DFT results

Crystal	Space group	Case	Functional	Remark	Calculated energy gap [eV]	experiment
V4Pd5	-	(001) film, about 7 Å thick, with Pt for the outermost Pd	PBEsol	-	0.00	-
tetragonal AuCo8	I4/mmm, No. 139	(001) facet, t_film = 7.1 Å	HISS	-	0.00	-
triclinic ZrSe2I2	P-1, No. 2	-	BEEF-vdW	-	1.19	-
tetragonal Fe2BaSi2	I4/mmm, No. 139	-	HISS	-	0.00	-
fergusonite NbLuO4	C2/c, No. 15	-	HISS+SOC	-	6.09	-
cubic CuBaSi	P2_13, No. 198	(001) facet, t_film = 13.1 Å	HISS	-	0.00	-
monoclinic Al2InAs2Sb	Cm, No. 8	-	r2SCAN	-	1.25	-
In3Ga2P4Sb	Cm	(010) surface, 8.2 Å film	r²SCAN+D3(BJ)-ATM	-	1.48	-
rhombohedral WNbTa2C3	R3m, No. 160	(11-20) facet, t_film = 7.7 Å	PBEsol	-	0.00	-
trigonal Pt2RhRu5	P3m1, No. 156	(11-20) facet, t_film = 5.4 Å	r2SCAN	-	0.00	-
ScFeCo2Sb2	Pmn21	(010) surface, 8.2 Å film	LDA	-	0.00	-
monoclinic Si6CSn3Ge2	C2, No. 5	-	LDA	-	0.00	-
orthorhombic SrBa3	Cmcm, No. 63	(001) facet, t_film = 13.7 Å	HSE12s	-	0.00	-
tetragonal IrTa8	I4/mmm, No. 139	(110) facet, t_film = 6.8 Å	HSE06	-	0.00	-
orthorhombic CdTe	Pnma, No. 62	(001) facet, t_film = 11.5 Å	TPSS	-	1.44	bulk CdTe (zinc blende, F-43m): band gap = 1.5 eV
tetragonal TiZrGe	I4/mmm, No. 139	(001) facet, t_film = 7.4 Å	HSE06	-	0.00	-
monoclinic SnZrO4	C2/c, No. 15	(001) facet, t_film = 5.7 Å	r²SCAN+rVV10	-	2.31	-
VCo2NiSi5	Imm2	(100) surface, 3.7 Å film	LDA	-	0.00	-
rhombohedral AlBAs2	R3m, No. 160	(11-20) facet, t_film = 9.2 Å	PBEsol	-	0.41	-
tetragonal Ni3AgLa2As4	P-4m2, No. 115	-	r2SCAN	-	0.00	-
orthorhombic VTi3C3	Cmcm, No. 63	(001) facet, t_film = 6.5 Å	HSE06	-	0.00	-
Rb2NaRhBr6	-	(10-10) film, about 13 Å thick (on the ordered crystal's own axes), with Cs for the outermost Rb	LDA	-	1.50	-
trigonal AlAuNiZr	P-3m1, No. 164	(11-20) facet, t_film = 10.6 Å	SOGGA	-	0.00	-
tetragonal Zn8Ta	I4/mmm, No. 139	(100) facet, t_film = 8.2 Å	HSE06	-	0.00	-
monoclinic Zr2Y2N3	C2/m, No. 12	(001) facet, t_film = 11.1 Å	PBEsol	-	0.00	-
rhombohedral Pt3CoSe8	R-3m, No. 166	isolated sheet, 2 ML	HSE06	-	0.00	-
orthorhombic Sc2Te3	Fddd, No. 70	(001) facet, t_film = 18.2 Å	HSE06	-	0.95	-
tetragonal Cu4GdYb	I-4m2, No. 119	-	PBEsol	4f levels left out	0.00	-
tetragonal Zn2NiSc3	P4/mmm, No. 123	(110) facet, t_film = 9.1 Å	HISS	-	0.00	-
β-SrCN2	-	-	HSE06	-	4.36	-
CoCl3	R-3	sheet, 1 layer	PBEsol+DMFT	-	0.88	-
triclinic AuAg3O6	P1, No. 1	-	LDA	-	0.35	-